Simulation summary

BaMn(SO4)2 (space group No. 148); r2SCAN+U and HSE06; frequency of the strongest IR mode 1101 cm⁻¹; IR intensity of the most intense mode 3589 km/mol; total infrared intensity 6934 km/mol; wavenumber of the highest-lying longitudinal polar phonon 1198 cm⁻¹